Formula & System & Functional & Remark & Ga 1s XPS binding energy shift (initial-state approximation) referenced to the mean of all Ga sites in the defect-free film [eV] & Ga 1s binding energy shift in the initial-state approximation, relative to the same atom without the defect [eV] \\
\hline
amorphous Ga-Zn mixed oxide with a molar Ga-to-Zn ratio of 5:1 & Ga atom (bonded to 4 O; 3.58 Å from the defect) at interstitial H (charge -1; as a hydroxyl; nearest metals Ga at 2.3 Å, Ga at 2.5 Å, Ga at 2.6 Å, Zn at 2.7 Å and Ga at 2.9 Å) & DFT-r2SCAN & not checked against measurements; a learned potential made the glass; metals trap two of the electrons; without the cell's charged background, about 0.2 eV higher per unit of positive charge; with the core hole its sign may differ & -0.01 & -0.02 \\